crystal & space group & system & theory & result \\
\hline
AsIn$_4$NP$_2$ & #5 & - & HISS & calculated electronic band gap 0.7 eV \\
Ta2Ni2Zn3 & C2/m & - & r²SCAN & heat of formation -0.1 eV atom⁻¹ \\
ZrPt4Au4 & I4/mmm & +0.75% shear strain between [100] and [001] & r²SCAN & average nearest-neighbour interatomic distance 2.827 Å; shortest Au–X distance (X in the first shell) 2.838 Å; longest Au bond length in the first coordination shell 2.897 Å \\
GaOs$_2$W & #123 & - & r²SCAN & heat of formation 0.0 eV atom⁻¹ \\